First-principles data

orthorhombic SmSbOSe2 [Pnma] / HSE06+D3 / enthalpy of formation: -1.8 eV/atom
orthorhombic V2BeSi3 [C222_1] / r²SCAN / enthalpy of formation: -0.3 eV/atom
orthorhombic LuYInSbO7 [Imma] / r²SCAN / enthalpy of formation: -2.7 eV/atom
CeThO4 [R-3m] / HSE / enthalpy of formation: -3.7 eV/atom
orthorhombic Cu2SiO3 [Cmcm] / HSE / enthalpy of formation: -1.6 eV/atom
HgCdI4 [I-4] / DFT-LDA / enthalpy of formation: -0.4 eV/atom
Cu7TlS [P4/nmm] / r2SCAN+rVV10 / enthalpy of formation: -0.1 eV/atom
monoclinic Pt2Cu4Zn [C2/m] / r²SCAN / enthalpy of formation: -0.2 eV/atom